Simulation summary

1. magnesium copper oxide (MgCuO2) [Cmme, orthorhombic]: mTASK density of electronic states g(E) within roughly 0.4 eV on either side of the Fermi level 0.257 states/eV per atom
2. ruthenium cobalt aluminum carbide (RuCo2AlC) [P4/mmm, tetragonal]: PBEsol density of electronic states g(E) within roughly 0.4 eV on either side of the Fermi level 0.670 states/eV per atom, spin polarization ratio near the Fermi energy -14.97 %, largest single-site spin moment (m_max) 0.409 μB
3. yttrium indium nitride (Y2InN) [R-3m, rhombohedral], substitutional carbon on the nitrogen site (C(N)), 1 in every 7 substituted: OFR2 density of electronic states g(E) within roughly 0.4 eV on either side of the Fermi level 0.520 states/eV per atom
4. 2H-NbS2, substitutional bismuth on the sulfur site (Bi(S)), 1 in every 16 substituted: HSE12s (remark: doubtful: the cells may differ in a second way, such as a distortion that only some of them made, so their differences needn't come from the stated change) density of electronic states g(E) within roughly 0.4 eV on either side of the Fermi level 0.453 states/eV per atom
5. Co-Pd-Ni compound Co6PdNi [P3m1, trigonal], substitutional copper on the cobalt site (Cu(Co)) (site 5 of 6), dopant: Cu, 16.7%: PBEsol density of electronic states g(E) within roughly 0.4 eV on either side of the Fermi level 0.964 states/eV per atom, spin polarization ratio near the Fermi energy -58.94 %, total spin magnetic moment of the cell 9.172 μB, largest single-site spin moment (m_max) 1.817 μB
6. Ta-V-Al compound TaVAl6 [P4/mmm, tetragonal], substitutional germanium on the aluminum site (Ge(Al)) (next to 8 Al and 4 V), dopant: Ge, 16.7%: WC density of electronic states g(E) within roughly 0.4 eV on either side of the Fermi level 0.484 states/eV per atom
7. niobium palladium germanide (NbPdGe) [P-62m, hexagonal]: TM density of electronic states g(E) within roughly 0.4 eV on either side of the Fermi level 0.717 states/eV per atom
8. L21 Co2FeSi, substitutional platinum on the cobalt site (Pt(Co)), 1 in every 16 substituted: r2SCAN+rVV10 density of electronic states g(E) within roughly 0.4 eV on either side of the Fermi level 0.504 states/eV per atom, spin polarization ratio near the Fermi energy -45.52 %, total spin magnetic moment of the cell 48.01 μB, largest single-site spin moment (m_max) 3.152 μB
9. Nb2VCN2 [Pm, monoclinic], substitutional boron on the carbon site (B(C)) (site 1 of 2), 1 in every 4 substituted: HSE06 density of electronic states g(E) within roughly 0.4 eV on either side of the Fermi level 0.415 states/eV per atom
10. LaAg4Sn [F-43m]: BEEF-vdW density of electronic states g(E) within roughly 0.4 eV on either side of the Fermi level 0.583 states/eV per atom
11. TaW3Se5Te3 [P3m1, trigonal], neutral selenium self-interstitial (Se(i)), supercell of 48 atoms: MVS (remark: doubtful: the cells may differ in a second way, such as a distortion that only some of them made, so their differences needn't come from the stated change) density of electronic states g(E) within roughly 0.4 eV on either side of the Fermi level 0.320 states/eV per atom
12. Ni-Cu-Zn compound Ni2CuZn5 [I4/mmm, tetragonal]: AM05 density of electronic states g(E) within roughly 0.4 eV on either side of the Fermi level 0.407 states/eV per atom
13. Mg-Rh-Ni compound MgRh2Ni [I-4m2, tetragonal], neutral nitrogen interstitial defect (N(i)), supercell of 32 atoms: HSE06 (remark: doubtful: the average over energy may be far from the value at the Fermi level itself, and can even change the other way) density of electronic states g(E) within roughly 0.4 eV on either side of the Fermi level 0.655 states/eV per atom
14. NbTi2Si3C6 [P3m1, trigonal], substitutional indium on the titanium site (In(Ti)) (site 1 of 2), 1 in every 6 substituted: BEEF-vdW density of electronic states g(E) within roughly 0.4 eV on either side of the Fermi level 0.197 states/eV per atom
15. Sc-Ga-Sn compound Sc5Ga2Sn [Fmmm, orthorhombic], substitutional lead on the tin site (Pb(Sn)), 1 in every 4 substituted: N12 density of electronic states g(E) within roughly 0.4 eV on either side of the Fermi level 1.161 states/eV per atom
16. barium lanthanum titanium oxide (Ba3LaTi4O12) [P4/mmm, tetragonal]: PBEsol density of electronic states g(E) within roughly 0.4 eV on either side of the Fermi level 0.187 states/eV per atom